First-principles data

## Nb<sub>2</sub>Mo<sub>2</sub>Co<sub>3</sub>NiSi<sub>4</sub> (#1)
DFT-r2SCAN results
formation enthalpy: -0.54 eV per atom

## (02-21) Ba<sub>2</sub>Pt<sub>3</sub>Ag<sub>8</sub>Cd<sub>6</sub> surface (#166)
DFT-r2SCAN results
surface formation energy: 0.82 J/m²

## NiMnF<sub>8</sub> (#12)
r2SCAN+rVV10 results
remark: the magnetic order is undecided
magnetic moment: 0.10 μ_B/atom

## Ac3MgIr (R3m)
r2SCAN+rVV10 results
calculated density: 8.96 g/cc
E<sub>hull</sub> (compound itself excluded from the hull): 42 meV atom⁻¹
cohesive energy of the solid: 4.56 eV per atom
DOS at the Fermi level: 0.85 per eV per atom